First-principles data

the first intermediate in the aqueous cleavage of the Si-O bond of SiF3-OSiH3 (a cluster model of SiO2) by water, 3 further explicit waters, in pure water, associative path; at this point: adduct by ωB97M-V/SMD//B3LYP-D4 → Si(central)–O(leaving) Wiberg index 0.70, IAO charge on the central Si atom 2.03 e, IAO charge on the leaving O -1.03 e
one Ga atom on free-standing monolayer 1H-MoS2 with Nb in place of one Mo, where it lands, in a periodic sheet of 81 atoms by HSE06+rVV10 on r2SCAN+rVV10 geometries → ε_HOMO relative to E_vac on the atom's side -6.12 eV, lowest unoccupied eigenvalue aligned to the electrostatic vacuum potential on the atom's side -3.96 eV
interstitial O at the 104° (2 -3 5)/(-1 0 -1) asymmetric grain boundary in MnP-type NiSi, site no. 2 of 156 in order of increasing energy from a machine-learning potential, 0.79 solutes per nm² by DFT (PBEsol) (remark: not checked against measurements; may depend on the cell's size) → energy change on segregation from the most stable site in bulk NiSi (negative for binding) -2.63 eV
Ge(100)-(2×1):H with one H bonded to each Ge of every dimer, band of the Ge-H stretch of GeH bonded to three Ge (4 modes per cell) at the reacting site after the step Ge-H* + Hf(NEtMe)4 → Ge-Hf(NEtMe)3* + HNEtMe, cell area 1.3 nm² by r2SCAN+rVV10 (remark: not checked against measurements; this method's intensities are noisy on Si and Ge, and weak ones by twofold or more; the product may have lower forms) → infrared band strength per cell for out-of-plane polarisation 91 km/mol
substitutional nitrogen impurity (N_O) in amorphous In2O3, O site, d(O–In) = 2.17, 2.18, 2.29, 2.37 Å in the pristine structure by HSE06 hybrid DFT (remark: a learned potential made the glass; not checked against measurements, and a related check on crystals missed; the RPA puts such levels lower in energy; one site in one model) → E_c − ε(1-/1+) -0.20 eV
wurtzite ZnS with 25% Cd on the cation sublattice, cell and ions relaxed to zero stress, one Zn36Cd12S48 SQS cell, single ferroelectric domain by r2SCAN+rVV10 → clamped-ion piezoelectric constant e33 -0.71 C m⁻², internal-strain term of e33 1.01 C m⁻², elastic constant C33 without internal-strain relaxation 171 GPa
free-standing 2H-MoS2 monolayer with Ti at the Mo site by r2SCAN+rVV10 (remark: such values missed their lab check) → ε(2-/1-) − E_v 1.72 eV, E_c − ε(2-/1-) 0.05 eV, ε(-1/-2) vs. vacuum -4.44 eV
gaseous NiCl2(SMe2)⁺, doublet, cation of: dichloro(dimethyl sulfide)nickel by ωB97X-D3(BJ) (remark: a ground state's spin is unsure) → ZPE correction 2.214 eV
the reaction SiH2CH3* → SiHCH3* + H* on Ni-terminated δ-Ni2Si(100) (axes b < a < c) by r2SCAN+rVV10//rev-vdW-DF2 (remark: the same calculation in rev-vdW-DF2 missed its lab check; the top lies below the separated reactants or products) → E_a from the adsorbed reactant 0.39 eV
bare Mo(110), reaction MoO2Cl2 → MoO2Cl* + Cl* at a full inhibitor layer of acetic acid (bound by AcOH → C2H3O* + O* + ½ H2; 3.9 per nm²), 1.54 nm² cell, gas at 10 Pa by transition-state theory on r2SCAN+rVV10 (remark: not checked against measurements; the product can fall back, so it assumes a further step that takes 1 s; with estimated vibrations) → log10 of the net rate per site in s⁻¹ at 250 °C, for this reaction in the absence of competing ones -8.2, log10 of the net rate per site in s⁻¹ at 400 °C, for this reaction in the absence of competing ones -6.4, log10 of the net rate per site in s⁻¹ at 550 °C, for this reaction in the absence of competing ones -6.9
hydroxylated α-Al2O3(0001) surface (15.3 bridging OH nm⁻²), reaction O-H* + AlMe2(OiPr) → O-AlMe(OiPr)* + CH4 (first ligand exchange), 1.37 nm² surface cell by ωB97M-V//r2SCAN+rVV10 (remark: r2SCAN+rVV10 missed its lab check on barriers) → energy barrier measured from the adsorbed state 0.92 eV, ΔE‡ measured from the infinitely separated reactants -1.32 eV, activation energy of the reverse reaction starting from the adsorbed products 1.44 eV
GeH2(OH)-SnH3 + H2O2 reaction in water (Ge–Sn bond oxidation, cluster model of GeSn), one-step oxidation, [etchant] = 1 M, 3 extra explicit H2O by r2SCAN-D4/SMD//B3LYP-D4 (remark: this method missed its lab check) → Gibbs free energy of the reactant complex relative to the separated reactants at 25 °C 17.1 kJ mol⁻¹, Gibbs energy of the transition state relative to the separated reactants (Ge-O forms, Sn-O forms, Ge-Sn breaks, O-O breaks and 2 H transfers, 25 °C) 81.5 kJ/mol, Gibbs free energy of the product complex relative to the separated reactants at 25 °C -347.6 kJ mol⁻¹